Compound, Symmetry, System, Theory, Energy relative to the unstrained cell [meV/atom], "Mean in-plane stress, positive in tension [GPa]"
SiGe7, P-43m, "-1.5% biaxial strain in the (001) plane, other dimensions held", Tersoff (force field), 6.060, -3.001